Simulation summary

* baddeleyite (ZrO2), Cl–vacancy defect pair (Cl_{O}–V_{O}), charge 0, spin 1/2, on the O site with 3 Zr at a mean 2.09 Å and the O site with 3 Zr at a mean 2.09 Å, about C1 symmetry, nucleus: Zr with 6 O at 2.03 to 2.32 Å and 1 Cl at 2.47 Å, 4.59 Å from the atom with the most spin: PBEsol on HSE06 geometries (remark: hardly checked against measurements for such a metal; the orbital term is left out, and may be large; the isotropic part lacks core polarization) axial ⁹¹Zr hyperfine coupling b (A∥ = a + 2b) -0.77 MHz
* HfZrO4 in Pc, Al on Hf's site next to Si on Hf's site, polar orthorhombic phase, Hf and Zr in alternate (001) planes, charge 0, spin 1/2, about C1 symmetry, nucleus: Zr with 7 O at 2.02 to 2.37 Å, 2.15 Å from the atom with the most spin: HSE06 (remark: a lower, rearranged state exists; the isotropic part lacks core polarization) axial ⁹¹Zr hyperfine coupling b (A∥ = a + 2b) -0.60 MHz